HSE06 predicts that the (100) surface of LiP5 (Pna21) (10.5 Å film) has an IP of 4.84 eV.
PBE+D3(BJ) predicts that a sheet of Sb2SeTe2 (R3m) (3 layers) (remark: doubtful) has an IP of 4.21 eV.
RPBE gives 3C-aluminum nitride(110) surface (9.3-Å-thick slab) an IP of 5.61 eV. Experiment gives AlN (P63mc) an ionisation energy of 9.5 eV (air-exposed epitaxial film, unchanged after sputter and anneal, synchrotron ARUPS).
r2SCAN predicts that the (0001) surface of InGaO3 (R-3) (14.3 Å film) has an IP of 6.24 eV.
revTPSS gives a sheet of GeBi2S2Te2 (remark: doubtful) an IP of 5.20 eV.
rSCAN predicts that N substituting for O in a sheet of Tl2O (25% N) has an IP of 4.52 eV.
WC gives the (10-10) surface of magnesium tin sulfide (Mg2SnS3) (P-3m1) (6.6-Å-thick slab) an IP of 5.71 eV.
LDA predicts that the (11-20) surface of calcium aluminum lead silicide (CaAl2PbSi) (P3m1) (4.3-Å-thick slab) has an IP of 4.48 eV.